Computed values

Formula  Case  Theory  Remark  Result
borophosphosilicate glass with three B and two P to 14 Si (modelled as Si28B6P4O75)  reaction P=O + H2O → P(OH)-OH of one molecule with one P=O bond, at one 1.46 Å bond picked for a low transition state, with the attacked P bonded to 4 O, and the double bond's O to 1 P, with the molecule beside it, before it reacts  r²SCAN+rVV10  the glass is a bond-switching model  QTAIM charge of the attacked P center 3.75 e; q_Bader(double-bond O) -1.47 e; net atomic charge of the molecule's O from Bader analysis -1.31 e; Bader charge on the transferred H atom 0.68 e
glassy phosphosilicate network of composition Si32P4O74 with 0.125 P atoms per Si  reaction P=O + NH3 → P(NH2)-OH of one molecule with one P=O bond, at one 1.45 Å bond picked as typical, with the attacked P bonded to 4 O, and the double bond's O to 1 P, with the molecule beside it, before it reacts  r²SCAN+rVV10  the glass is a bond-switching model  QTAIM charge of the attacked P center 3.77 e; q_Bader(double-bond O) -1.47 e; net atomic charge of the molecule's N from Bader analysis -1.18 e; Bader charge on the transferred H atom 0.39 e